With PET-OMat-S (machine-learned potential), we obtain for Ta2AuMg (space group P4/mmm) a volume of 18 Å³/atom.
With PBEsol, we obtain for rhombohedral B4PAs2Sb (space group R3m) (+0.5% biaxial strain in the (11-20) plane) a volume of 14 Å³/atom.
With PBEsol, we obtain for tetragonal MnNi2CuN (space group P4/mmm) (remark: not the ground state) a volume of 10 Å³/atom.
With vdW-DF-cx, we obtain for tetragonal YMn2Ga2C (space group P4/mmm) a volume of 14 Å³/atom.